First-principles data

We ran r2SCAN+rVV10 on the reaction N-SiH3* + NH3 → N-SiH2(NH2)* + H2 (co-reactant's ligand exchange; following N-H* + SiH3(NiPr2) → N-SiH3* + HNiPr2; the grafted Si is bonded to one NH of the surface) on β-Si3N4(0001) with 6.0 NH2 and 6.0 NH per nm² (1.50 nm² cell) and found that its ΔZPE‡ (transition state minus adsorbed state) is 0.06 eV, its ZPE correction to the transition state energy, referenced to the separated reactants is 0.11 eV, its zero-point energy correction to the adsorption energy before reaction is 0.06 eV and its ZPE(separated products) − ZPE(separated reactants) is -0.14 eV.

When an O atom (bonded to 2 In and 1 Ga; 2.66 Å from the defect) at an O vacancy (charge 0; the missing O was bonded to 2 In and 2 Zn; nearest metals Zn at 1.6 Å, Zn at 1.9 Å, In at 2.1 Å, In at 2.5 Å and Ga at 3.4 Å) in amorphous In-Ga-Zn-O (In:Ga:Zn = 2:1:1) is calculated with HSE06 on r2SCAN geometries (remark: such values missed their lab check; a learned potential made the glass), the C_Q(¹⁷O) is 6.04 MHz.